First-principles data

rhombohedral BaCuIrNi [R3m], -0.8% biaxial strain in the (0001) plane | DFT (LDA) (remark: doubtful) | mean Fermi speed 2.498 10⁵ m/s
rhombohedral BaNa4Sb2 [R-3m] | DFT (PBEsol) (remark: without LO-TO splitting) | highest-frequency Γ mode without LO–TO splitting 198 cm-1